Simulation summary

crystal  space group  case  theory  remark  surface formation energy [J/m2]
Nb3Au  P4/mmm  (110)-oriented surface, film thickness 9.5 Å  r2SCAN+SOC  doubtful: it includes the strain energy of another functional's geometry  2.02